1. In7GaP4As4 (Pmm2): DFT (r2SCAN) cell length a 8.411 Å, b 8.425 Å, unit-cell parameter c 5.944 Å
2. ZrPtSSe3, Y_Zr defect in a sheet, 1 in 6: hybrid DFT (HSE06) (remark: doubtful: it includes the strain energy of another functional's geometry) energy of substitution 0.5 eV
3. LaRuSi2 (P21/m): vdW-DF2 (remark: doubtful: it includes the strain energy of another functional's geometry) formation energy from the elements -0.6 eV per atom
4. CsLiHgF6(11-20) slab (P312), 8.2 Å film: DFT (PBEsol) (remark: doubtful: the cells may differ in a second way, such as a distortion that only some of them made, so their differences needn't come from the stated change) electron affinity 7.3 eV
5. Y3Zn9Al2 (C2/m), Ge_Al defect, 1 in 4: hybrid DFT (HSE06) density of electronic states g(E) within roughly 0.4 eV on either side of the Fermi level 0.360 states/eV per atom
6. Na2MgSnSe4 (I-4): PET-OMat-S (machine-learned potential) (remark: doubtful: it relaxed to a cell whose proportions differ from the given one's by over 8%) formation energy from the elements -0.9 eV per atom
7. MgCu2SiSTe3 (Cm): DFT (r2SCAN) cell length a 14.01 Å, b 16.85 Å, unit-cell parameter c 8.412 Å
8. Li2InGaS4 (I-4), Pb_Ga defect, 1 in 4: hybrid DFT (HSE06) calculated HOMO-LUMO energy gap ΔEHL 0.000 eV